Calculated properties

| Compound | Symmetry | Method | Calculated absorption threshold measured from the band-gap energy [eV] | Direct optical absorption onset E_onset at 10 μm⁻¹ [eV] | α_direct at λ = 589 nm [per μm] | Ideal PCE at 0.5 μm absorber thickness (direct transitions only) [%] |
|---|---|---|---|---|---|---|
| RhY₆O₁₂ | No. 148 | r2SCAN shifted to the HSE06 gap | 0.03 | 1.47 | 34 | 31.9 |